Relaxed structures from a DFT study of interstitial O at the Ga core of the 30° Shockley partial in GaAs (F-43m)

They can include metastable forms and reference structures, such as a clean host or a free molecule. Learned potentials proposed many of the starting structures, and made any amorphous part.

The defect in the dipole's cell (As288Ga288O, charge +2), relaxed in r2SCAN:
577
Lattice="21.4436 -19.6645 0.9696 20.3312 19.6645 -0.8532 0 0 16.0337" pbc="T T T"
As 12.495 9.397 -0.352
Ga 28.723 10.222 -0.284
As 17.197 6.132 -0.181
Ga 26.451 6.949 -0.186
As 19.487 9.397 -0.166
As 26.424 9.395 -0.204
Ga 14.826 10.211 -0.238
Ga 21.802 10.211 -0.157
As 14.85 12.678 -0.217
Ga 24.111 13.481 -0.152
As 21.916 2.852 -0.058
Ga 17.264 3.681 -0.111
Ga 24.216 3.67 -0.07
As 24.153 6.122 -0.142
Ga 19.515 6.943 -0.146
As 21.802 12.665 -0.128
Ga 17.182 13.49 -0.142
As 24.133 15.934 -0.082
As 17.238 15.951 -0.063
Ga 19.574 16.782 -0.034
As 12.971 -0.456 0.145
As 19.744 -0.411 0.078
Ga 15.218 0.413 0.06
Ga 22.052 0.402 0.073
Ga 19.873 -2.861 0.187
Ga 12.989 -2.915 0.288
Ga 26.842 -2.874 0.261
As 29.29 -6.957 0.415
As 31.657 -3.654 0.413
Ga 10.729 -6.3 0.468
Ga 31.627 -6.132 0.503
As 10.757 -3.893 0.475
As 8.393 -7.009 0.595
Ga 6.097 -2.898 0.717
Ga 34.001 -2.841 0.836
As 6.134 -0.426 0.852
Ga 3.896 0.444 0.954
As 41.185 -0.416 1.08
Ga 38.893 0.425 1.138
As 34.169 -0.381 1.215
As 4.22 2.884 1.198
Ga 6.584 3.683 1.265
As 6.637 6.14 1.37
Ga 34.498 3.788 1.473
As 34.534 6.22 1.526
Ga 8.983 6.919 1.561
Ga 11.327 10.235 1.627
As 29.948 -0.536 1.744
As 11.429 2.806 1.685
As 32.201 3.037 1.65
As 13.691 6.125 1.726
Ga 29.903 7.013 1.706
As 29.893 9.447 1.705
As 9.578 -0.62 1.762
Ga 13.746 3.669 1.802
As 27.624 6.138 1.805
Ga 16.018 6.943 1.806
As 16 9.401 1.779
As 22.96 9.393 1.844
Ga 18.324 10.213 1.834
Ga 25.267 10.207 1.81
As 25.26 12.657 1.834
Ga 32.039 0.628 1.939
As 25.389 2.842 1.933
As 18.439 2.858 1.918
Ga 20.75 3.673 1.934
Ga 27.671 3.684 1.884
As 20.681 6.125 1.866
Ga 22.991 6.94 1.861
As 18.337 12.672 1.863
Ga 20.657 13.49 1.885
Ga 23.022 16.777 1.949
As 20.704 15.946 1.961
As 16.288 -0.412 2.119
As 23.249 -0.414 2.088
Ga 11.765 0.394 2.078
Ga 18.588 0.411 2.08
Ga 25.565 0.387 2.128
As 18.725 -16.78 2.195
Ga 21.045 -15.951 2.165
As 21.107 -13.498 2.245
As 21.05 -3.679 2.199
Ga 16.415 -2.863 2.22
Ga 23.361 -2.864 2.214
Ga 23.43 -12.684 2.259
Ga 16.51 -12.646 2.304
As 16.508 -10.202 2.33
As 23.448 -10.229 2.29
Ga 18.819 -9.392 2.289
Ga 25.772 -9.424 2.337
As 25.759 -6.968 2.313
As 18.795 -6.943 2.275
Ga 21.107 -6.13 2.263
As 14.12 -3.697 2.307
As 28.023 -3.706 2.308
Ga 30.342 -2.901 2.303
Ga 28.08 -6.159 2.39
Ga 14.159 -6.148 2.351
Ga 9.554 -3.007 2.406
As 30.448 -10.269 2.491
Ga 11.876 -9.424 2.468
As 11.863 -6.986 2.494
As 32.79 -6.95 2.553
Ga 7.232 -6.198 2.612
Ga 35.128 -6.162 2.748
As 7.248 -3.755 2.666
Ga 7.486 0.414 2.743
As 35.182 -3.695 2.828
Ga 37.533 -2.881 2.919
As 2.824 -0.423 2.96
Ga 0.543 0.427 3.01
As 37.734 -0.418 3.123
Ga 35.464 0.443 3.194
As 7.795 2.825 3.259
As 35.606 2.908 3.442
Ga 10.171 3.58 3.61
As 10.164 6.065 3.598
Ga 33.387 7.017 3.555
O 31.566 0.608 3.738
Ga 31.092 3.821 3.708
As 31.078 6.246 3.688
Ga 12.493 6.919 3.703
As 12.495 9.394 3.654
Ga 28.731 10.239 3.723
As 28.878 2.849 3.848
As 14.931 2.853 3.849
As 17.191 6.127 3.827
Ga 26.461 6.952 3.812
As 19.487 9.398 3.842
As 26.432 9.402 3.802
Ga 14.826 10.21 3.771
As 14.847 12.675 3.791
Ga 29.435 0.422 3.934
As 21.927 2.854 3.946
Ga 17.256 3.672 3.899
Ga 24.228 3.675 3.924
As 24.16 6.128 3.863
Ga 19.511 6.942 3.861
Ga 21.804 10.214 3.85
As 21.812 12.672 3.879
Ga 17.178 13.486 3.868
Ga 24.126 13.492 3.854
As 17.233 15.946 3.947
As 24.174 15.95 3.924
Ga 19.563 16.777 3.978
As 19.778 -0.413 4.078
As 26.885 -0.348 4.094
Ga 15.063 0.41 4.091
Ga 22.073 0.403 4.068
As 22.186 -16.779 4.159
Ga 24.517 -15.95 4.177
Ga 17.585 -15.937 4.216
As 17.584 -3.682 4.221
As 24.558 -3.672 4.233
Ga 19.886 -2.863 4.193
As 12.737 -0.433 4.199
As 17.646 -13.484 4.29
As 24.586 -13.497 4.266
Ga 19.961 -12.667 4.258
Ga 26.919 -12.689 4.333
As 19.973 -10.213 4.29
Ga 15.357 -9.394 4.348
Ga 22.291 -9.399 4.291
As 15.333 -6.951 4.339
As 22.277 -6.943 4.275
Ga 17.638 -6.131 4.281
Ga 24.598 -6.129 4.303
Ga 12.942 -2.88 4.3
Ga 26.863 -2.794 4.272
As 13.056 -10.22 4.435
As 26.95 -10.227 4.355
As 29.293 -6.943 4.419
As 31.63 -3.573 4.419
Ga 29.285 -9.418 4.467
Ga 10.67 -6.131 4.486
Ga 31.616 -6.071 4.51
As 10.637 -3.655 4.498
As 8.382 -6.982 4.604
Ga 6.165 -2.902 4.719
Ga 34.01 -2.858 4.827
As 6.404 -0.438 4.814
Ga 4.077 0.418 4.931
As 41.155 -0.422 5.101
As 34.381 -0.421 5.216
Ga 38.881 0.43 5.153
As 4.247 2.873 5.197
Ga 6.598 3.674 5.259
Ga 32.265 0.688 5.426
As 6.647 6.135 5.366
Ga 34.544 3.817 5.491
As 34.554 6.242 5.54
Ga 8.988 6.92 5.562
Ga 11.326 10.241 5.627
As 11.387 2.783 5.715
As 32.255 3.087 5.724
As 13.679 6.108 5.737
Ga 29.901 7.016 5.697
As 29.892 9.449 5.711
Ga 13.725 3.645 5.818
Ga 27.68 3.666 5.829
As 27.627 6.127 5.802
Ga 16.009 6.933 5.814
As 15.996 9.394 5.787
Ga 18.322 10.21 5.841
Ga 25.265 10.204 5.813
As 25.254 12.652 5.847
As 25.39 2.845 5.93
As 18.442 2.859 5.921
Ga 20.751 3.674 5.931
As 20.682 6.126 5.871
Ga 22.991 6.94 5.862
As 22.958 9.391 5.85
As 18.337 12.669 5.869
Ga 20.659 13.489 5.89
Ga 23.028 16.784 5.945
Ga 25.562 0.386 6.009
As 20.709 15.947 5.964
As 16.308 -0.418 6.066
As 23.248 -0.414 6.085
Ga 18.6 0.411 6.05
As 18.725 -16.776 6.197
Ga 21.044 -15.944 6.172
As 21.053 -3.677 6.212
Ga 16.415 -2.868 6.212
Ga 23.364 -2.863 6.21
As 30.219 -0.405 6.202
As 21.108 -13.491 6.253
Ga 23.429 -12.672 6.268
Ga 16.527 -12.632 6.312
As 16.516 -10.191 6.345
As 23.453 -10.217 6.298
Ga 18.826 -9.386 6.3
Ga 25.779 -9.409 6.346
As 25.775 -6.95 6.322
As 18.798 -6.937 6.288
Ga 14.164 -6.152 6.344
Ga 21.11 -6.127 6.272
As 14.122 -3.702 6.285
As 28.072 -3.67 6.302
Ga 11.627 0.384 6.272
Ga 11.876 -9.427 6.436
As 11.866 -6.991 6.434
Ga 28.099 -6.13 6.394
Ga 30.398 -2.837 6.391
As 30.45 -10.268 6.495
As 32.787 -6.944 6.548
Ga 7.225 -6.209 6.635
Ga 9.522 -3.005 6.623
As 7.223 -3.771 6.713
Ga 35.129 -6.17 6.758
As 35.182 -3.705 6.832
Ga 37.536 -2.891 6.933
As 2.854 -0.413 6.909
Ga 7.346 0.433 6.942
Ga 0.564 0.427 6.982
As 37.769 -0.43 7.164
Ga 35.524 0.462 7.204
As 9.514 -0.613 7.253
As 7.758 2.851 7.286
As 35.646 2.912 7.45
Ga 10.15 3.598 7.632
As 10.155 6.076 7.608
Ga 33.379 7.036 7.558
Ga 31.049 3.836 7.697
As 31.063 6.256 7.7
Ga 12.49 6.923 7.71
As 12.494 9.398 7.658
Ga 28.722 10.224 7.732
As 17.195 6.133 7.834
Ga 26.455 6.943 7.805
As 19.486 9.398 7.85
As 26.425 9.392 7.806
Ga 14.827 10.207 7.781
As 14.851 12.673 7.8
As 14.95 2.85 7.854
As 21.917 2.854 7.95
As 28.818 2.893 7.872
Ga 17.262 3.683 7.901
Ga 24.218 3.672 7.917
As 24.154 6.124 7.867
Ga 19.514 6.944 7.866
Ga 21.801 10.212 7.856
As 21.802 12.666 7.888
Ga 17.184 13.484 7.878
Ga 24.111 13.481 7.862
As 24.133 15.935 7.935
As 17.243 15.945 7.959
Ga 19.579 16.779 7.989
As 19.746 -0.409 8.086
As 26.674 -0.419 8.093
Ga 15.214 0.413 8.072
Ga 22.054 0.404 8.063
Ga 28.936 0.447 8.056
As 22.191 -16.779 8.161
Ga 24.525 -15.954 8.176
Ga 17.621 -15.933 8.229
As 17.569 -3.676 8.23
As 24.548 -3.683 8.238
Ga 19.875 -2.859 8.199
As 12.968 -0.456 8.16
As 17.656 -13.482 8.3
As 24.588 -13.499 8.266
Ga 19.969 -12.666 8.269
Ga 26.924 -12.7 8.335
As 19.978 -10.214 8.299
Ga 22.294 -9.401 8.3
As 22.277 -6.947 8.283
Ga 17.628 -6.127 8.29
Ga 24.597 -6.137 8.309
Ga 12.988 -2.915 8.304
Ga 26.869 -2.869 8.271
As 13.033 -10.19 8.444
As 26.95 -10.235 8.361
Ga 15.346 -9.39 8.356
As 29.291 -6.952 8.426
As 15.319 -6.943 8.351
As 31.646 -3.64 8.446
Ga 29.283 -9.428 8.474
Ga 10.728 -6.299 8.485
Ga 31.623 -6.124 8.531
As 10.756 -3.892 8.492
As 8.392 -7.008 8.613
Ga 6.097 -2.898 8.733
Ga 34 -2.9 8.83
As 6.133 -0.426 8.871
Ga 3.895 0.445 8.976
As 34.273 -0.422 9.145
As 41.207 -0.421 9.115
Ga 38.924 0.426 9.174
As 4.219 2.885 9.215
Ga 6.583 3.683 9.282
As 6.637 6.139 9.387
Ga 34.55 3.797 9.473
As 34.539 6.223 9.535
Ga 32.198 0.671 9.579
Ga 8.983 6.916 9.578
Ga 11.329 10.223 9.642
As 11.429 2.806 9.701
As 32.23 3.052 9.687
As 13.692 6.124 9.739
Ga 29.895 7.021 9.716
As 29.89 9.453 9.727
As 9.578 -0.619 9.779
Ga 13.746 3.669 9.817
As 27.612 6.159 9.818
Ga 16.018 6.941 9.823
As 16.001 9.399 9.798
Ga 25.265 10.208 9.818
As 25.26 12.657 9.848
As 18.434 2.859 9.929
As 25.368 2.86 9.94
Ga 20.743 3.676 9.939
Ga 27.642 3.714 9.856
As 20.678 6.127 9.879
Ga 22.987 6.943 9.868
As 22.958 9.394 9.857
Ga 18.325 10.211 9.852
As 18.338 12.669 9.882
Ga 20.659 13.487 9.904
As 20.706 15.943 9.983
Ga 23.024 16.775 9.968
As 16.281 -0.413 10.13
As 23.214 -0.418 10.091
As 30.136 -0.417 10.096
Ga 11.765 0.394 10.094
Ga 18.578 0.411 10.084
Ga 25.503 0.41 10.067
As 18.742 -16.778 10.214
Ga 21.059 -15.948 10.185
As 21.048 -3.681 10.214
Ga 16.412 -2.864 10.234
Ga 23.36 -2.869 10.219
As 21.114 -13.494 10.264
Ga 23.436 -12.679 10.277
Ga 16.52 -12.645 10.316
As 16.509 -10.202 10.346
As 23.455 -10.222 10.307
Ga 18.821 -9.392 10.305
As 25.773 -6.954 10.33
As 18.794 -6.944 10.291
Ga 21.107 -6.132 10.278
As 14.119 -3.698 10.323
As 28.064 -3.681 10.321
Ga 25.781 -9.415 10.354
Ga 14.158 -6.149 10.367
Ga 28.101 -6.148 10.405
Ga 9.554 -3.006 10.423
Ga 30.397 -2.88 10.381
As 30.448 -10.272 10.507
Ga 11.875 -9.423 10.483
As 11.862 -6.986 10.512
As 32.793 -6.964 10.567
Ga 7.231 -6.196 10.628
As 7.248 -3.753 10.683
Ga 35.13 -6.172 10.766
As 35.179 -3.701 10.843
Ga 7.487 0.414 10.76
Ga 37.531 -2.892 10.936
As 2.827 -0.425 10.987
Ga 0.547 0.425 11.043
As 37.707 -0.422 11.141
Ga 35.446 0.478 11.192
As 7.796 2.824 11.276
As 35.623 2.92 11.457
Ga 10.172 3.579 11.627
As 10.165 6.063 11.614
Ga 33.387 7.001 11.568
Ga 31.026 3.805 11.711
As 31.067 6.229 11.699
Ga 12.496 6.913 11.72
As 12.499 9.386 11.67
Ga 28.726 10.246 11.741
As 17.192 6.126 11.845
Ga 26.444 6.969 11.823
As 26.425 9.414 11.817
Ga 14.826 10.209 11.79
As 14.847 12.677 11.812
As 14.931 2.853 11.866
As 28.79 2.902 11.875
Ga 17.256 3.671 11.916
Ga 24.202 3.686 11.933
As 24.148 6.135 11.876
Ga 19.512 6.94 11.878
As 19.488 9.396 11.86
Ga 21.805 10.211 11.867
As 21.814 12.669 11.897
Ga 17.178 13.486 11.886
Ga 24.128 13.489 11.871
As 24.177 15.947 11.942
Ga 28.933 0.466 12.039
As 21.909 2.858 11.957
As 17.229 15.947 11.968
Ga 19.561 16.777 11.997
As 19.752 -0.418 12.086
As 26.669 -0.421 12.096
Ga 15.065 0.41 12.107
Ga 22.034 0.408 12.067
As 22.19 -16.78 12.182
Ga 24.521 -15.951 12.197
Ga 17.613 -15.936 12.233
As 17.578 -3.688 12.236
As 24.538 -3.687 12.248
Ga 19.879 -2.868 12.207
As 12.738 -0.433 12.216
As 17.647 -13.484 12.308
As 24.586 -13.498 12.284
Ga 19.964 -12.669 12.275
As 19.971 -10.216 12.307
Ga 22.29 -9.404 12.307
As 22.272 -6.949 12.291
Ga 17.633 -6.137 12.296
Ga 24.593 -6.144 12.319
Ga 12.943 -2.88 12.316
Ga 26.857 -2.874 12.288
Ga 26.919 -12.692 12.35
As 13.048 -10.233 12.45
As 26.949 -10.231 12.372
Ga 15.352 -9.404 12.364
As 15.328 -6.959 12.356
As 29.29 -6.955 12.439
Ga 29.283 -9.43 12.484
Ga 10.669 -6.13 12.503
Ga 31.621 -6.126 12.536
As 10.637 -3.654 12.515
As 31.639 -3.634 12.452
As 8.38 -6.978 12.622
Ga 6.167 -2.902 12.736
Ga 33.995 -2.891 12.844
As 6.408 -0.439 12.832
Ga 4.083 0.416 12.951
As 41.125 -0.421 13.123
As 34.249 -0.415 13.17
Ga 38.841 0.429 13.184
As 4.249 2.872 13.216
Ga 6.599 3.672 13.277
As 6.647 6.132 13.384
Ga 34.539 3.793 13.5
Ga 32.177 0.678 13.644
As 34.535 6.221 13.559
Ga 8.988 6.916 13.579
Ga 11.331 10.221 13.646
As 11.388 2.783 13.733
As 32.218 3.058 13.705
Ga 29.892 7.015 13.718
As 29.889 9.448 13.723
Ga 13.727 3.645 13.837
As 13.68 6.107 13.756
As 27.605 6.165 13.821
Ga 16.01 6.932 13.833
As 15.997 9.394 13.805
Ga 25.263 10.204 13.836
As 18.441 2.858 13.94
As 25.354 2.862 13.944
Ga 27.626 3.724 13.88
As 20.681 6.125 13.891
Ga 22.989 6.939 13.886
As 22.957 9.39 13.87
Ga 18.323 10.209 13.859
As 18.338 12.669 13.887
As 25.254 12.652 13.866
Ga 20.659 13.488 13.907
Ga 20.749 3.674 13.955
As 20.709 15.946 13.98
Ga 23.028 16.783 13.961
As 16.307 -0.419 14.085
As 23.171 -0.425 14.087
As 30.107 -0.426 14.05
Ga 18.599 0.41 14.073
Ga 25.445 0.41 14.057
As 18.722 -16.779 14.223
Ga 21.045 -15.947 14.194
As 21.039 -3.686 14.227
Ga 16.414 -2.869 14.23
Ga 23.348 -2.874 14.231
As 21.104 -13.494 14.272
Ga 23.427 -12.675 14.286
Ga 16.516 -12.648 14.33
As 23.45 -10.221 14.316
Ga 18.818 -9.396 14.317
As 25.77 -6.956 14.341
As 18.789 -6.947 14.305
Ga 21.101 -6.137 14.289
As 14.121 -3.704 14.302
As 28.057 -3.684 14.332
Ga 11.63 0.384 14.29
As 16.506 -10.205 14.361
Ga 25.777 -9.416 14.365
Ga 14.163 -6.154 14.361
Ga 28.098 -6.151 14.419
Ga 30.39 -2.888 14.395
As 30.45 -10.274 14.513
Ga 11.875 -9.432 14.453
As 11.865 -6.994 14.45
As 32.795 -6.969 14.568
Ga 9.523 -3.005 14.641
Ga 7.225 -6.208 14.654
As 7.224 -3.77 14.731
Ga 35.125 -6.161 14.777
As 35.168 -3.689 14.863
Ga 37.521 -2.885 14.948
As 2.85 -0.414 14.922
Ga 0.558 0.425 14.994
Ga 7.35 0.433 14.96
As 37.666 -0.418 15.171
As 9.517 -0.613 15.271
Ga 35.387 0.466 15.277
As 7.76 2.851 15.304
As 35.612 2.913 15.479
As 10.156 6.076 15.626
Ga 33.371 7.025 15.585
Ga 10.151 3.598 15.65
Ga 31.027 3.816 15.741
As 31.055 6.24 15.703
Ga 12.491 6.923 15.731
Ga 28.796 0.461 15.918
As 14.952 2.85 15.874
As 28.784 2.903 15.867
As 26.571 -0.429 16.068
As 22.19 -16.782 16.181
Ga 24.523 -15.955 16.194
Ga 17.598 -15.94 16.246
As 17.567 -3.679 16.248
As 17.643 -13.489 16.319
As 24.587 -13.501 16.283
Ga 19.958 -12.672 16.286
As 19.97 -10.22 16.316
Ga 22.287 -9.408 16.318
As 22.268 -6.955 16.3
Ga 17.625 -6.13 16.308
Ga 24.586 -6.147 16.328
As 24.528 -3.693 16.256
Ga 26.923 -12.703 16.352
As 26.949 -10.239 16.379
Ga 15.342 -9.395 16.374
As 15.316 -6.947 16.367
As 13.029 -10.198 16.46
Ga 29.282 -9.432 16.491
